DFT results

germanium-doped wurtzite AlN (12.5% of the cation sites) with 4.17% compensating cation vacancies, fully relaxed, single Al40Ge6N48 SQS by GGA-PBEsol => longitudinal acoustic velocity along c (open circuit) 9.89 km/s